Simulation summary

[hybrid DFT (HSE06)] amorphous Al2O3 capped with amorphous HfO2, Al atom (bonded to 1 H at 1.64 Å and 3 O at 1.74 to 1.78 Å; bonded to the added H; 0.2 Å into the amorphous Al2O3 from the interface) at an O vacancy with added H (charge -1; 0.3 Å into the amorphous HfO2 from the interface) in a stack (remark: one small model of the interface; includes a wider rearrangement of the stack): ground-state Al partial charge from intrinsic atomic orbitals = 1.19 e